## MgAgGa (Immm)
DFT-r2SCAN results
net magnetic moment μ: 0.00 μ_B/atom

## V2O3 (Ibca)
r2SCAN+U results
remark: the magnetic order is undecided
net magnetic moment μ: 0.00 μ_B/atom

## Mg2GaAsN4 (Pmn2_1)
DFT-HSE06 results
net magnetic moment μ: 0.00 μ_B/atom

## NdSb3Te6 (P2_1/m)
HSE06+D3 results
remark: 4f moments left out
net magnetic moment μ: 0.00 μ_B/atom